melt-quenched amorphous InGaZnO₄ (quench rate 270 K/ps), O atom (bonded to 2 In, 1 Ga and 1 Zn at 1.97 to 2.36 Å), defect-free, quenched sample 7 | r2SCAN with semicore states (remark: such values missed their lab check; a learned potential made the glass) | quadrupole coupling C_Q of ¹⁷O -1.69 MHz